DFT results

## CuPt-ordered GaP₀.₅As₀.₅ (R3m, #160), +3% strain applied along the [0001] axis
r2SCAN+D3(BJ) results
strain energy: 9.153 meV per atom
σ (uniaxial, tension positive): 4.577 GPa

## S3 Sc2 (C2/m, #12), +0.5% strain applied along the [010] axis
DFT (PBE) results
strain energy: 0.152 meV per atom
σ (uniaxial, tension positive): 0.554 GPa

## Al1 Cr2 Nb1 Se6 (R3, #146), +1.5% (0001) biaxial strain, out-of-plane dimension fixed
PET-OMat-S (machine-learned potential) results
strain energy: 3.892 meV per atom
direction-averaged in-plane stress σip (positive for tension): 1.904 GPa

## Mo1 Pt2 (Immm, #71), (001)-plane biaxial strain: -1.2%
MEAM (force field) results
strain energy: 5.657 meV per atom
direction-averaged in-plane stress σip (positive for tension): -5.058 GPa